Calculated properties

Formula & System & Theory & Remark & Harmonic wavenumber (intensity-weighted mean) [cm-1] \\
\hline
α-cristobalite SiO2(101) with 4.9 single silanols per nm² & band of the umbrella of CH3 bonded to O (3 modes per cell) at the reacting site after the step O-H* + Si(nPr)(OMe)3 → O-Si(OMe)3* + C3H8, 1.6 nm² cell & DFT (PBEsol) & such values missed their lab check in r2SCAN+rVV10; the product may have lower forms & 1411 \\